CaBiO3 (R3, No. 146); r2SCAN meta-GGA; formation enthalpy -2.00 eV atom⁻¹
Y2InSn3 (Cmmm); r2SCAN meta-GGA; formation enthalpy -0.62 eV atom⁻¹
Sc4ZrN4 (I4/m); r2SCAN meta-GGA; formation enthalpy -1.89 eV atom⁻¹
La3SbO7 (Cmcm, No. 63); r2SCANh; formation enthalpy -3.18 eV atom⁻¹